DFT results

According to PBEsol+DMFT at 600 K, paramagnetic, rhombohedral NaVO₂ in R-3m, #166 (double counting: following, bands: pbesol, kelvin: 600) has a paramagnetic bandgap Eg calculated with DMFT of 0.8 eV, a largest long-time local moment (z component, paramagnetic DMFT) of 1.92 μ_B and a largest instantaneous local magnetic moment along one axis from DMFT of 2.14 μ_B.
At the r²SCAN+U level, monoclinic Na₉Tl₃NiCo₇W₆O₃₂ in Cm, #8 shows a theoretical min. direct gap of 1.35 eV.
According to a learned potential, on a structure that the potential relaxed and DFT didn't, monoclinic Tl₂ZnSb₂Te₅ in P2₁/m, #11 has a MLIP-relaxed volume (no DFT relaxation) of 31.77 Å³ per atom, a MLIP formation energy (MLIP-relaxed structure, no DFT relaxation) of -0.247 eV atom⁻¹ and a MLIP energy above competing phases (MLIP-relaxed structure, no DFT relaxation) of 32 meV per atom.
At the r²SCAN+rVV10 level, orthorhombic Tl₂Cd₃Te₄ in Ibam, #72 shows an E_f of -0.40 eV atom⁻¹.
At the r2SCAN level, BaSiAs2S6 in C2 (no spin) shows an E_f of -0.83 eV atom⁻¹.
According to r2SCAN, orthorhombic HfGe in Cmcm, #63 (spin polarization neglected) has an E_f of -0.67 eV atom⁻¹.
At the PBEsol+DMFT at 600 K with a fixed double counting, paramagnetic level, tetragonal CrTa₂S₂ in I4/mmm, #139 (double counting: fixed, bands: pbesol, kelvin: 600) shows a DMFT gap in the paramagnetic phase of 0.0 eV, a mass renormalisation factor within DMFT of 1.07, a DMFT-calculated electronic heat capacity coefficient per f.u. of 6.8 mJ/(mol K²), a DMFT local moment m_loc on long timescales of 0.12 μ_B and a largest instantaneous local magnetic moment along one axis from DMFT of 1.63 μ_B.
At the r2SCAN level, monoclinic TbInZrS₅ in P2₁/c, #14 shows a volume per atom of 22.3 Å³ per atom.
According to PET-MAD, harmonic, on a structure that the potential relaxed and DFT didn't, monoclinic InWN₃ in C2/m, #12 has a lowest Γ-point optical phonon frequency from a machine-learned potential (negative if imaginary) of 68 cm-1, a maximum phonon frequency at Γ from a machine-learned interatomic potential (no NAC) of 953 cm-1, a lowest phonon frequency at cell-doubling wavevectors from a machine-learning potential (negative if imaginary) of 51 cm-1, a largest imaginary phonon frequency from a machine-learning potential (given as negative, 0 if none) of 0 cm-1, a maximum phonon frequency (machine-learning potential) of 993 cm-1 and an average phonon frequency from a machine-learning interatomic potential of 375 cm-1.
At the r2SCAN level, hexagonal ScMgCF in P6₃mc, #186 shows an elastic shear modulus of 61 GPa and a Young's modulus (Y) of 152 GPa.
According to r²SCAN+U, tetragonal Cu₃Be₂O₅ in P4₂/mmc, #131 has a highest magnetic moment on any atom of 0.65 μ_B, a volume magnetization μ0M of 0.00 T and an energy change from FM to the most stable non-FM ordering of -16 meV per magnetic atom.
At the r2SCAN level, wurtzite-derived Zn₂PN₃ shows a B0 of 195 GPa.
At the r2SCAN level, tetragonal BaTi₂As₂ in I4/mmm, #139 (remark: the magnetic order is undecided) shows a highest magnetic moment on any atom of 0.28 μ_B, a volume magnetization μ0M of 0.00 T, an absolute spin polarisation at the Fermi level of 0.00 % and an energy change from FM to the most stable non-FM ordering of 0.0 meV per magnetic atom.
According to r2SCAN, tetragonal Ba₃Sr₄Hf₆V₂As₂O₁₇ in I4/mmm, #139 has a net spin moment of 0.00 μB per atom.
At the PBEsol level, Mn2Fe2AlB4 in Immm shows an elastic shear modulus of 153 GPa and a Young's modulus (Y) of 381 GPa.
According to r2SCAN, orthorhombic BaPt₅In₂ in Pnma, #62 has a net spin moment of 0.00 μB per atom.
At the r²SCAN+rVV10 level, monoclinic BaSnNbN₃ in P2₁/c, #14 shows a density of 6.34 g cm⁻³, an energy relative to competing phases of 5 meV per atom and a cohesive energy Ec of 5.40 eV atom⁻¹.
At the r²SCAN+U+rVV10 level, CuMnO2 in C2/m shows an E_f of -1.50 eV atom⁻¹.
At the r2SCAN level, trigonal Ti₂RuSi in P31m, #157 shows an energy relative to competing phases of 38 meV per atom, a cohesive energy Ec of 5.90 eV atom⁻¹ and a Fermi-level density of states of 0.27 per eV per atom.
At the r2SCAN level, NiPt2 in Immm shows a net spin moment of 0.58 μB per atom.
At the r²SCAN+U level, tetragonal Mg₄VO₅ in I4/m, #87 shows a B0 of 171 GPa.
According to r²SCAN+rVV10, tetragonal K₇Mg₃Os₂Ta₂O₁₂F₉ in P4/nmm, #129 has an energy change from FM to the most stable non-FM ordering of -173 meV per magnetic atom.
According to r2SCAN, the (100) surface of Co2MnAl in Fm-3m has a surface energy σ of 2.27 J m-2.
According to r2SCAN, IrAsP in P21/c has a density of 10.03 g cm⁻³, an energy relative to competing phases of -25 meV per atom and a cohesive energy Ec of 5.17 eV atom⁻¹.
At the r2SCAN level, hexagonal BaNb₂Co₂As₄ in P-6m2, #187 shows a theoretical energy band gap of 0.00 eV.
At the r2SCAN level, the tetragonal BeGa₂S₄ (100) surface in I-4, #82 shows a surface energy σ of 0.62 J m-2.
At the r2SCAN level, YMo2N3 in P-62m shows a volume per atom of 12.2 Å³ per atom.
At the r2SCAN level, rhombohedral WMoFe₂ in R3m, #160 shows a net spin moment of 0.45 μB per atom.
According to r²SCAN+D4, the rhombohedral As₂TeSe₂ (0001) surface in R-3m, #166 has a surface energy σ of 0.18 J m-2.
According to r2SCAN, Sr2Y2Se5 in Pnnm has an E_f of -2.28 eV atom⁻¹.
At the r2SCAN level, ScZrTa3C5 in I4mm shows a density of 10.49 g cm⁻³, an energy relative to competing phases of 77 meV per atom, a cohesive energy Ec of 7.95 eV atom⁻¹ and a Fermi-level density of states of 0.19 per eV per atom.
According to r2SCAN, CrSi in I41md has a net spin moment of 0.00 μB per atom.